Calculated properties

1. IrGe (Pnma): AM05 N(E) within ~0.4 eV of EF 0.513 states/eV per atom
2. Ta4ReWCr2 (Pmm2): r²SCAN+rVV10 N(E) within ~0.4 eV of EF 0.716 states/eV per atom
3. MoTeSeF (P2/m), 1 + 1 superlattice: PBEsol (remark: doubtful: the cells may differ in a second way, such as a distortion that only some of them made, so their differences needn't come from the stated change) N(E) within ~0.4 eV of EF 0.425 states/eV per atom
4. Ag2AuIn (P3m1): PBEsol N(E) within ~0.4 eV of EF 0.243 states/eV per atom
5. CrMoO4 (R3m), superlattice period 1 + 1: LDA N(E) within ~0.4 eV of EF 0.135 states/eV per atom
6. Cr2Co2SiGe (P-6m2), superlattice period 1 + 1: PBEsol N(E) within ~0.4 eV of EF 1.085 states/eV per atom, spin polarization P close to the Fermi level 25.89 %, maximum local spin moment 1.510 μB
7. Ag6InSn (Cmmm), superlattice period 1 + 1: mBEEF N(E) within ~0.4 eV of EF 0.261 states/eV per atom
8. PtSe2 (Pa-3): LDA N(E) within ~0.4 eV of EF 0.593 states/eV per atom
9. Ta5V5Ru2 (Pmma), 2 + 2 superlattice: HISS N(E) within ~0.4 eV of EF 0.591 states/eV per atom
10. SrCaGe2N2 (P4mm), superlattice period 1 + 1: optB88-vdW N(E) within ~0.4 eV of EF 0.188 states/eV per atom, Hill shear modulus 38.84 GPa, Young's modulus E in the Hill approximation 97.94 GPa, highest Γ-point phonon frequency of the simulation cell 688.9 cm^-1, Hill-averaged Poisson ratio 0.261, longitudinal sound speed in the polycrystalline material 5.093 km s⁻¹
11. TaNbZn4Tl2 (P4/mmm), superlattice period 1 + 1: vdW-DF-cx N(E) within ~0.4 eV of EF 0.312 states/eV per atom
12. Pt3Mg2In (P4/mmm): HSE06 N(E) within ~0.4 eV of EF 0.231 states/eV per atom